DFT results

Q: What does r²SCAN give for AgMgGe₂O₆ (C2/c)?
A: The mean spins with what they induce (Ag) is 1 μB.

Task: estimate the r²SCAN result for Pd3Au2In4 (C2/m).
Answer: width of hyperbolic range 0.00 eV and mean interband ε2 from 800 to 2500 nm 45

Q: What does r²SCAN give for Ruddlesden–Popper NaSmTiO₄ (P4/nmm)?
A: The field gradient Vzz (Na) is -0.33 ×10²¹ V/m², the field gradient's asymmetry (Na) is 0.00, the quadrupole coupling size (Na) is 0.838 MHz, the highest NQR line (Na) is 0.419 MHz, the field gradient Vzz (Ti) is 2.33 ×10²¹ V/m² and the field gradient's asymmetry (Ti) is 0.00.

Q: What does r²SCAN+U give for Li₂HgPuCl₈ (P2/m)?
A: The calculated band gap is 1.4 eV.

Task: estimate the r²SCAN result for KHf₂(AsO₄)₃ (R-3c).
Answer: quadrupole coupling size (Hf) 246 MHz, highest NQR line (Hf) 52.8 MHz, field gradient Vzz (As) 0.62 ×10²¹ V/m², field gradient's asymmetry (As) 0.86, quadrupole coupling size (As) 4.69 MHz and highest NQR line (As) 2.62 MHz

Q: What does r²SCAN+rVV10 give for Pb₃HgO₃ (R-3)?
A: The energy above hull is 96 meV/atom, the cohesive energy is 3.65 eV/atom, the density is 8.74 g/cm³ and the formation energy with spin-orbit coupling is -0.886 eV/atom.

Task: estimate the r²SCAN+U result for Ce4MgTi3O12 (P-1).
Answer: net moment 0.3 μB per atom

Task: estimate the HSE06 result for YHBr₂ (R3m).
Answer: calculated least direct gap 4.64 eV and calculated band gap with spin-orbit coupling 4.56 eV

Task: estimate the r²SCAN result for RbNaSeO₃ (P-3m1).
Answer: energy above hull 2 meV/atom, cohesive energy 3.72 eV/atom and density 3.90 g/cm³

Task: estimate the r²SCAN+rVV10 shifted to the HSE06 gap result for CH₇F₅N₆O₂S (P-1).
Answer: refractive index at 589 nm (at 33° from b) 1.45, refractive index at 589 nm (at 33° from c) 1.67 and refractive index at 589 nm (at 57° from c) 1.72

Q: What does r²SCAN+rVV10 give for C7H14O6 (C2)?
A: The volume is 8 Å³ per atom.

Q: What does r²SCAN give for Nd2Ti4O11 (C2/c) (remark: 4f levels left out)?
A: The gap slope with pressure is 10.7 meV/GPa, the calculated gap slope with log volume is -1.59 eV and the hydrostatic bulk modulus is 148 GPa.